Simulation summary

DFT-r2SCAN run on c-boron nitride, Pt_{i} defect (remark: the guest may have taken a host atom's site) finished: Bader charge of the Pt atom (defect charge +1) = -0.95 e, Bader charge of the Pt atom (defect charge 0) = -1.09 e, Bader charge of the Pt atom (defect charge -1) = 0.42 e
RPBE//rev-vdW-DF2 run on CH2CCH2(a) → CH2CCH(a) + H(a) on the Co(0001) facet (remark: not checked against measurements; the program warned about an electronic state) finished: reaction energy (each species adsorbed separately) = -0.64 eV
rev-vdW-DF2//r²SCAN+rVV10 run on Ti(NMe2)4 adsorbed on bare hexagonal La2O3(0001), coverage 0.83 per nm², intact (remark: not checked against measurements) finished: adsorption energy (negative if bound) = -1.57 eV
rev-vdW-DF2 run on cyclo[C(CHO)CHCHCHCH]* on Rh(100) finished: net Bader charge on the adsorbate = -0.52 e, work function change on adsorption (one adsorbate per 1.16 nm²) = -0.61 eV, highest harmonic wavenumber of the adsorbate = 3117 cm-1
transition-state theory on RPBE-D3(0) on r²SCAN+rVV10 geometries run on one Ar atom on free-standing monolayer 1H-MoS2 with two S vacancies, one in each face and as close as they can be (remark: not checked against measurements; bonds of the sheet break open; new bonds form within the sheet; rough, by a factor of ten or more; no tunnelling) finished: log10 of the rate of crossing the barrier through the sheet in s⁻¹ (per opening, from the gas at 1 bar, 25 °C) = -108.9, log10 of the rate of crossing the barrier through the sheet in s⁻¹ (per opening, from the gas at 1 bar, 400 °C) = -45.0
r²SCAN + harmonic transition-state theory run on tantalum carbide (Fm-3m, #225), migration of the S interstitial, ground state S on a C site with the C atom pushed out, 1 bar S2, dilute limit, no compound formation (remark: not checked against measurements; the small cell strains the interstitial, raising its energy; the small cell strains the saddle, raising its energy) finished: log10 of the permeability in atoms/(m s) (100 °C) = -110.6, log10 of the permeability in atoms/(m s) (400 °C) = -53.6, log10 of the permeability in atoms/(m s) (800 °C) = -27.1
DFT-r2SCAN run on amorphous In-Zn oxide (In:Zn = 2:1), In atom (bonded to 6 O at 2.10 to 2.50 Å), defect-free, quenched sample 5 (remark: such values missed their lab check, which had only other elements; a learned potential made the glass) finished: quadrupole coupling C_Q of ¹¹⁵In = -225 MHz, field-gradient asymmetry η = 0.65
optB88-vdW//rev-vdW-DF2 run on reaction NiCl2* → NiCl* + Cl* on Ni-terminated δ-Ni2Si(100) (axes b < a < c) precovered with 9.6 O per nm², cell cross-section 1.05 nm^2 (remark: the same calculation in rev-vdW-DF2 missed its lab check on clean surfaces' barriers; the layer has a lower arrangement that the search missed; the barrier may be too high, as the path starts above the reactants' lowest state; the surface itself rearranges; the layer rearranges into a higher form than its reference, and a lower one may exist; may include a further rebuilding of the surface; the saddle is mainly another motion than the bond's breaking) finished: energy of the transition state relative to the gas-phase reactant = -2.88 eV, energy of the transition state less that on the clean surface, both relative to the gas = 0.67 eV
HISS + transition-state theory with a kT/h prefactor run on N vacancy near the interface of SiO2 on the polar faces of Al0.25Ga0.75N, 3.9 Å into the Al0.25Ga0.75N from interface 1, the metal face, (0001), of Al0.25Ga0.75N against SiO2, total charge +2, reaction: H in the N vacancy → the vacancy + H on a nearby anion (remark: one path at one site in one model; not checked against measurements) finished: log10 of the zero-point-corrected forward rate per second (at 125 °C) = -17.2, log10 of the zero-point-corrected forward rate per second (at 400 °C) = -4.7
HSE06 ΔSCF on r²SCAN+rVV10 geometries run on bare, unpassivated (110) GaAs, surface Ga atom (bonded to 3 As, and to F of the adsorbate; 0.3 Å below the adsorbate-free surface's top heavy atom; one of 4 alike) beside reacted SF6 (split into F3S (with no bond to the surface) and 3 × F (on Ga)), areal coverage of 0.74 per square nanometer (remark: its lab check passed, but had no case like this; other products may be lower) finished: core-level Ga 2p3/2 binding-energy shift (relative to the substrate's own line) = 0.40 eV
LAK on r²SCAN geometries run on ZnSe:In (F-43m, N_In = 3.4×10²⁰ cm⁻³, 1.56% of Zn sites), neutral dopants in a periodic supercell, undoped r2SCAN lattice parameters, without SOC (remark: not checked against measurements; its carriers are neither clearly free nor bound) finished: share of the conduction band edge on In = 8.4 %, spin splitting of the conduction band edge (minority minus majority) = 0.069 eV
transition-state theory on HSE06-D3(BJ)//r²SCAN+rVV10 with a ωB97M-V cluster correction run on β-Si3N4(0001) with OH and NH coverages of 6.0 and 6.0 nm⁻², etch step (*N)2(*NH)Si(OH) + HF(g) + NH3(g) → (*N)2(*NH)SiF + H2O(g) + NH3(g) (HF replacing OH, with NH3 as the proton's relay), supercell cross-section 1.50 nm² (remark: r2SCAN+rVV10 missed its lab check on barriers; a higher saddle may lie on the way; a lower path may exist; a proton is already shared or passed in the adsorbed state; the saddle covers only a later part of the step; the surface is metastable, as it has a lower form) finished: log10 of the rate constant of crossing the barrier in s⁻¹ (from the adsorbed state, 25 °C) = -12.0, log10 of the rate constant of crossing the barrier in s⁻¹ (from the adsorbed state, 250 °C) = -1.4, log10 of the rate constant of crossing the barrier in s⁻¹ (from the adsorbed state, 600 °C) = 4.3